First-principles data

Compound  Space group  Functional  Remark  Result
FeCo3  Fm-3m  r2SCAN+DMFT at 600 K with a fixed double counting, paramagnetic, from the conductivity under 0.5 eV  -  plasma energy from the DMFT conductivity integrated up to 0.5 eV 5.72 eV
In2AlN3  Cmc21  Boltzmann equation in r2SCAN  -  ratio of coherence conductivity κc to total lattice thermal conductivity κL at room temperature (BTE with the r2SCAN functional) 0.16 %; ratio of maximum to minimum directional lattice thermal conductivity at room temperature from the Boltzmann transport equation with the r2SCAN functional 1.17; r2SCAN BTE phonon thermal conductivity κph in the direction of poorest heat conduction at room temperature 44.94 W m-1 K-1; r2SCAN BTE mode-averaged phonon linewidth normalized by frequency at room temperature 0.37 %; average κL (r2SCAN, 300 K) 49.53 W m-1 K-1
Mg2NiIn8  P4/mmm  r2SCAN  -  ΔEf -0.08 eV per atom
Zr6AlO  R-3  Meep, on r2SCAN  -  dense L/S contrast of the mask 93.6 %; mask's best-focus shift between two pitches 10.0 nm
Sr3Co(CN)3  P63/m  AMSET without the carriers' screening of phonons (r2SCAN's bands fitted to HSE06's, with spin-orbit coupling)  -  relative contribution of polar optical phonons to hole scattering in the pure crystal at 600 K 88 %; best-to-worst-axis S²σ ratio at 600 K from AMSET, at the hole concentration that maximises the best-axis S²σ 1.2; AMSET best-axis power factor S²σ at optimal hole doping at 600 K 2.7 μW/(cm K²); p-type conductivity at p = 10¹⁹ cm⁻³ and 600 K (AMSET) 1 S/cm; AMSET carrier mobility at a p-type doping level of 10¹⁹ cm⁻³ and T = 600 K 0.0 cm²/(V s)
HgZn2Se3  Cc  r2SCAN  -  density 6.35 g/cm^3; E_hull (compound itself excluded from the hull) 11 meV atom⁻¹; E_coh per atom 2.48 eV per atom
(10-10)-oriented Ba3Sr3Sb2N2 surface  P63/mmc  r2SCAN+rVV10  may be polar  surface energy γ 0.76 J m-2
Ba4BiS2  Cmcm  r2SCAN  the magnetic order is undecided  largest local moment 0.09 μB; saturation magnetization 0.04 T; abs((N_↑ − N_↓)/(N_↑ + N_↓)) at EF 49 %
normal spinel MgIn2O4  -  r2SCAN  -  static εr 8.9
NaScGe2O6 pyroxene  -  r2SCAN  -  density 4.13 g/cm^3; E_hull (compound itself excluded from the hull) -29 meV atom⁻¹; E_coh per atom 5.42 eV per atom
YV3Co3Sn6  P6mm  r2SCAN  the magnetic order is undecided  net spin moment 0.00 Bohr magnetons per atom
LiBiSn3Te5  R3m  HSE06  -  net spin moment 0.00 Bohr magnetons per atom